Computed values

1. bare θ-TaN(0001), ending in Ta, surface Ta atom (bonded to H and 3 N, and to N and C of the adsorbate; level with the adsorbate-free surface's top heavy atom; one of 2 alike) beside reacted SiMe2(NMe2)2 (split into C4H12NSi (on Ta) and C2H6N (on Ta)), coverage 1.12 per nm²: PBEsol ΔSCF on r²SCAN+rVV10 geometries (remark: its lab check passed, but had no case like this; the surface is metastable, as it has a lower form; its calibration, in a metal, may not carry over; other products may be lower) Ta 4f7/2 core-level binding energy relative to EF (calibrated against one experimental peak) 22.85 eV